r2SCAN meta-GGA gives MgZrS$_2$ (P6$_3$/mmc, No. 194) a computed minimum direct band gap of 1.23 eV. HSE06 hybrid DFT predicts that Ba$_3$In$_6$Al$_6$Si$_6$O$_{32}$F$_2$ (P$\bar{1}$, No. 2) has a computed bandgap energy of 3.90 eV. r2SCAN+rVV10 predicts that Mg2CdN2 (P-3m1) has a ΔH$_f$ of -0.44 eV/atom. r2SCAN meta-GGA gives Sr7AgPd8F48 (P-1) a ΔH$_f$ of -2.41 eV/atom.